DFT results

According to r2SCAN meta-GGA, Cu at the coincidence-site interface joining Ir(111) to TiN(001) (one impurity atom per 1.02 nm², near-coincidence match of 16:11 surface cells, in-plane rotation 4.3°, misfit accommodated by straining TiN 3.6% and 0.3%) (remark: not checked against measurements; an idealized interface, with no sites tried inside the TiN) has a segregation energy at the most stable site, relative to a substitutional site in bulk Ir (negative = favorable segregation) of -0.35 eV. At the r2SCAN meta-GGA level, fcc Ir Σ3(112)[1-10] symmetrical tilt grain boundary with Nb solute (solute swapped for an Ir atom 3.7 Å from the plane of the boundary, one per 0.72 nm² of boundary area) (remark: this method missed its lab check) shows an energy of the segregated solute minus that of the solute on a substitutional site in bulk Ir of 0.16 eV.